Calculated properties

- tetragonal AuCsBr₃ perovskite: r2SCAN+rVV10 m_h* (ab plane) 0.12 m0, m*_h,∥c 1.0 m0
- La3Fe4Ga4 [I-43m]: DFT-r2SCAN shortest Fe–Ga bond length 2.47 Å, shortest La–Ga bond length 3.17 Å
- rhombohedral Ba₃SeF₃ [R3̄, no. 148]: r2SCAN+rVV10 formation energy -3.33 eV per atom
- orthorhombic IrRh₅Hf₂ [Pbam, no. 55]: DFT-r2SCAN calculated band gap in the presence of spin-orbit coupling 0.00 eV